Simulation summary

Within r²SCAN, antifluorite Li₂O is found to have a ΔHf of -1.98 eV atom⁻¹. In the lab, it shows a formation enthalpy of -142.4 kcal/mol (fluorite type, 298 K).
Within r²SCAN, Nd₃Lu₄Mg₁₃ [R3m] is found to have a ΔHf of -0.10 eV atom⁻¹.
Within r2SCAN+rVV10, LaAlN₂ [P2₁/c] is found to have a ΔHf of -1.59 eV atom⁻¹.
SrZrTeO₆ [P312] was studied in r2SCAN+rVV10, where its ΔHf equals -2.58 eV atom⁻¹.
Within r²SCAN, Rh₂SnSbP₂ [P2₁] is found to have a ΔHf of -0.55 eV atom⁻¹.
Sc₂Ir₃Si₅ [C2/c] was studied in r²SCAN, where its ΔHf equals -0.93 eV atom⁻¹.
Within r²SCAN, Rb2C2O4 [Pbam] is found to have a ΔHf of -1.66 eV atom⁻¹.
Cd(H₂PO₂)₂ [C2/c] was studied in r2SCAN+rVV10, where its ΔHf equals -1.20 eV atom⁻¹.
Pd2Sb [Cmc21] was studied in r²SCAN, where its ΔHf equals -0.45 eV atom⁻¹.
Within r2SCAN+rVV10, Tl₂CuAlS₃ [Cm] is found to have a ΔHf of -0.68 eV atom⁻¹.
Within r²SCAN, Sr3V2O8 [R-3m] is found to have a ΔHf of -3.12 eV atom⁻¹.
Cu₆Ga₄S₉ [Cm] was studied in LDA, where its ΔHf equals -0.53 eV atom⁻¹.
Within r2SCAN+rVV10, KBi₂CuTe₄ [P2/m] is found to have a ΔHf of -0.43 eV atom⁻¹.
Ba2P2O7 [C2/c] was studied in r²SCAN, where its ΔHf equals -3.00 eV atom⁻¹.
PrRuSi [P4/nmm] was studied in r²SCAN, where its ΔHf equals -0.82 eV atom⁻¹.
Within r²SCAN, Na₂Bi₃Te₆ [R3̄m] is found to have a ΔHf of -0.48 eV atom⁻¹.